Substitutional Al on the Ta site at the 1/2⟨111⟩ screw dislocation in cubic Ta (Im-3m) (slip vector 1/2⟨111⟩, line sense along ⟨111⟩, one defect per 8.5 Å of dislocation length) was studied in GGA-PBEsol, where its distance from Al to its nearest atom (in the bulk) equals 2.85 Å and its Löwdin charge of Al (in the bulk) equals -0.57 e.